Q: What does r2SCAN+rVV10 give for tetragonal InSb2Te [P4/mmm]?
A: The reflection dip wavelength λ_dip is 530 nm and the minimum reflectance of the dip is 66 %.

Q: What does r2SCAN+rVV10 give for rhombohedral LaScTe2 [R-3m]?
A: The reflection dip wavelength λ_dip is 530 nm and the minimum reflectance of the dip is 12 %.